According to rev-vdW-DF2, solid C8H24N4O4Si (SMILES CN(C)O[Si](ON(C)C)(ON(C)C)ON(C)C) (P21/c phase, molecular solid, 4 formula units in each primitive cell) has a ⟨Si–O⟩ of 1.663 Å, a nearest N–H distance between neighboring molecules of 2.47 Å, a smallest intermolecular N–N separation of 3.15 Å and a smallest intermolecular C–C separation of 3.38 Å.